First-principles data

| formula | symmetry | case | method | shortest Pt–N bond length, q = 0 [Å] | magnitude of the Pt displacement from its lattice site for defect charge 0 [Å] | shortest Pt–N bond length, q = -1 [Å] | magnitude of the Pt displacement from its lattice site for defect charge -1 [Å] | shortest Pt–N bond length, q = -2 [Å] | magnitude of the Pt displacement from its lattice site for defect charge -2 [Å] |
|---|---|---|---|---|---|---|---|---|---|
| ScAl<sub>7</sub>N<sub>8</sub> | Cm, no. 8 | Pt replacing Al, ordered-alloy cell, site 2a, N coordination number 4, mean interatomic distance to these N atoms 1.91 Å | DD-RSH-CAM | 2.10 | 0.34 | 2.15 | 0.27 | 2.09 | 0.50 |